We ran DFT-PBEsol on a (0001) slab of corundum-type titanium(III) oxide (4.6 Å film) and found that its mean distance to the nearest neighbour is 1.870 Å, its distance between the film's outermost nuclei is 2.743 Å and its shortest distance between two atoms is 1.835 Å.

We ran rev-vdW-DF2 on a 2D sheet of orthorhombic boron nitride (BN) [Fmm2] (4 layers) and found that its hole mass (harmonic mean over directions) is 0.711 m_e.

We ran PBE+D3(BJ) on the neutral Te vacancy (VTe) (site 2 of 6) in monoclinic Bi3SbTe6 [Cm] (30-atom cell) and found that its mean outward shift of the defect site's first shell of neighbours is -0.154 Å and its largest shift of a host atom is 0.363 Å.

When a (010) slab of monoclinic Ga6NbTa [C2/m] (7.7 Å film) is calculated with PET-OMAD-S (machine-learned potential), the surface energy is 1.51 J/m².

When monoclinic LaLi3CSe [Cm] is calculated with PBE+D3(BJ), the theoretical widest gap near the Fermi level is 1.619 eV and the theoretical gap between filled and empty levels is 1.619 eV.

When a (110) slab of Heusler Ni2MnSb [Fm-3m] (8.4 Å film) is calculated with DFT-PBE (remark: doubtful: it includes the strain energy of another functional's geometry), the surface energy is 0.85 J/m².

We ran DFT (LDA) on rhombohedral Cu4SrAs2 [R-3m] and found that its density of states within about 0.2 eV of the Fermi level is 0.206 states/eV per atom.

When monoclinic yttrium niobate (YNbO4) [P2_1] is calculated with DFT-PBEsol, the lattice constant a is 5.162 Å, the lattice constant b is 5.179 Å, the lattice constant c is 5.335 Å, the density is 5.780 g/cm³, the mean distance to the nearest neighbour is 2.016 Å and the β of the conventional cell is 98.05 °. As measured, YNbO4 (C2/c) has a density of 5.52 g/cm³.

We ran rev-vdW-DF2 on Sc substituting for W in WMoSe4 [P-6m2] (1 in 4) and found that its substitution energy is -0.43 eV.

We ran DFT (LDA) on the (010) surface of AlInGa4As6 [Cm] (18.2 Å film) and found that its electron affinity is 4.27 eV.

We ran DFT (LDA) on Ga4N3Cl3 [Cm] (remark: doubtful) and found that its hole mass (harmonic mean over directions) is 5.162 m_e.

We ran DFT-r2SCAN on a 2D sheet of monoclinic PbGeAs2 [Cm] (2 layers) and found that its electron affinity is 4.56 eV.

When the (010) surface of CrF2 [P21/c] (11.6 Å film) is calculated with PBE+U, the largest spin moment on one atom is 3.840 μB.

We ran HSEsol on zincblende aluminum arsenide and found that its theoretical smallest direct gap is 2.774 eV. When AlAs (F-43m) is measured, the smallest direct gap is 3.03 eV (zincblende, 300 K, excitonic gap, photoluminescence).

When a (11-20) slab of wurtzite SiGe [P6_3mc] (3.9 Å film, hydrogen-capped) is calculated with DFT-PBE, the electron affinity is 2.57 eV.

We ran DFT-PBEsol on the (11-20) surface of HfZrN2 [P-6m2] (6.3 Å film) and found that its mean distance to the nearest neighbour is 2.125 Å, its distance between the film's outermost nuclei is 4.702 Å and its shortest distance between two atoms is 2.061 Å.

When orthorhombic NiCoFeMn [Pmm2] is calculated with DFT (LDA), the density of states within about 0.2 eV of the Fermi level is 1.191 states/eV per atom, the mean Fermi velocity is 2.278 10⁵ m/s, the spin polarisation near the Fermi level is 32.33 % and the largest spin moment on one atom is 2.345 μB.

We ran vdW-DF2 on a (10-10) slab of hexagonal CoRh [P6_3/mmc] (9.0 Å film) (remark: doubtful: it includes the strain energy of another functional's geometry) and found that its surface energy is 1.59 J/m².

When a (11-20) slab of rhombohedral potassium bismuth sulfide (KBiS2) [R-3m] (8.3 Å film) is calculated with PBEsol+D3(BJ), the surface energy is 0.71 J/m².

When a (111) slab of face-centered cubic copper (16.8 Å film) is calculated with PW91 (remark: doubtful: it includes the strain energy of another functional's geometry), the surface energy is 1.27 J/m². In the lab, Cu (fcc, Fm-3m) shows a mean surface energy of 1.7 J/m².

When rhombohedral TaAsCl [R3m] is calculated with PBE+D3(BJ), the volume is 19.3 Å³ per atom.

We ran DFT-PBEsol on a (100) slab of orthorhombic Pd2GeSi [Pmn2_1] (6.9 Å film) (remark: doubtful) and found that its density of states within about 0.2 eV of the Fermi level is 0.340 states/eV per atom.

We ran DFT-PBEsol on the neutral Li vacancy (VLi) in trigonal lithium niobate (40-atom cell) and found that its mean outward shift of the defect site's first shell of neighbours is 0.108 Å and its largest shift of a host atom is 0.139 Å.

When a (11-20) slab of rhombohedral CdMgSe2 [R3m] (8.6 Å film) is calculated with HSE06@PBE, the electron affinity is 3.76 eV.